Simulation summary

| compound | space group | lab value | theory | result |
|---|---|---|---|---|
| trisodium yttrium hexafluoride (Na3YF6) | P2_1/c, No. 14 | - | GGA-PBE | ρ 3.01 g cm⁻³; ΔE vs. competing phases 20 meV atom⁻¹; energy of cohesion 4.71 eV atom⁻¹ |
| Na2TcI6 | P-31m, No. 162 | - | r2SCAN+rVV10 | ρ 4.75 g cm⁻³; ΔE vs. competing phases 84 meV atom⁻¹; energy of cohesion 2.65 eV atom⁻¹ |
| ScFeCo3B4 | Pmn2_1, No. 31 | - | GGA-PBE | ρ 6.37 g cm⁻³; ΔE vs. competing phases 12 meV atom⁻¹; energy of cohesion 5.96 eV atom⁻¹; electronic density of states at the Fermi level N(E_F) 0.70 per eV per atom |
| GaAl2CrO6 | R3 | - | r2SCAN+U | ρ 4.97 g cm⁻³; ΔE vs. competing phases 13 meV atom⁻¹ |
| Sr3CoO4Cl | P4mm, No. 99 | - | r2SCAN+U | ρ 4.46 g cm⁻³; ΔE vs. competing phases 59 meV atom⁻¹ |
| NaCoMn2O6 | Cm, No. 8 | - | r2SCAN+U | ρ 4.06 g cm⁻³ |
| NpPtSb | F-43m, No. 216 | - | r2SCAN+rVV10 | ρ 12.48 g cm⁻³; energy of cohesion 5.62 eV atom⁻¹ |
| SbCl3 | Pnma | density 3.14 g/cm³ (288 to 298 K), cohesive energy 2.61 eV per atom (heats of formation) | r2SCAN+rVV10 | ρ 3.35 g cm⁻³; energy of cohesion 2.78 eV atom⁻¹ |
| ScMoOs2B2 | P-62m, No. 189 | - | r²SCAN | ρ 12.43 g cm⁻³; ΔE vs. competing phases -56 meV atom⁻¹; energy of cohesion 6.96 eV atom⁻¹; electronic density of states at the Fermi level N(E_F) 0.26 per eV per atom |
| BeNiS2 | P4_2/mmc, No. 131 | - | r2SCAN+rVV10 | ρ 3.67 g cm⁻³; energy of cohesion 4.52 eV atom⁻¹ |
| BaCl2·2H2O | P4/nmm, No. 129 | BaCl2(H2O)2 (monoclinic, P21/c): density 3.097 g/cm³ | r²SCAN | ρ 3.11 g cm⁻³; ΔE vs. competing phases 31 meV atom⁻¹; energy of cohesion 3.84 eV atom⁻¹ |
| SrCa2Mn6N6 | R-3, No. 148 | - | r2SCAN+rVV10 | ρ 4.98 g cm⁻³; ΔE vs. competing phases 65 meV atom⁻¹; energy of cohesion 4.48 eV atom⁻¹ |